Computed values

Ti3Mn4Ge4 in Immm by DFT (r2SCAN) => formation energy -0.4 eV per atom
Ni6RuGa in Fmmm by DFT (r2SCAN) => formation energy -0.1 eV per atom
Cr2RhPt in I-4m2 by DFT (r2SCAN) => formation energy -0.2 eV per atom
Sc7Ag2Te2 in Imm2 by DFT (r2SCAN) => formation energy -0.6 eV per atom
NpZn3As3 in R-3 by DFT (r2SCAN) => formation energy -0.6 eV per atom
SbKr3F11 in P-1 by r²SCAN+rVV10 => formation energy -1.1 eV per atom
Ca2Co in Pnma by r²SCAN+rVV10 => formation energy 0.1 eV per atom
YNi2Ga3 in Cmcm by DFT (r2SCAN) => formation energy -0.6 eV per atom
Zr2AgAl in P4/mmm by DFT (r2SCAN) => formation energy -0.3 eV per atom
ZnPd2Se3 in P-3m1 by DFT (r2SCAN) => formation energy -0.4 eV per atom
BaPtAgSb2 in P4/nmm by r²SCAN+rVV10 => formation energy -0.8 eV per atom
Rb3CuBr5 in I422 by r²SCAN+U+rVV10 => formation energy -1.5 eV per atom
Cs2CrRhS4 in C2/c by r²SCAN+rVV10 => formation energy -1.0 eV per atom
Li2RuO3 in C2/c by DFT (r2SCAN) => formation energy -1.7 eV per atom
Mg3Rh4Ga in R-3m by DFT (r2SCAN) => formation energy -0.6 eV per atom
Sr3Te2Se in Immm by r²SCAN+rVV10 => formation energy -2.1 eV per atom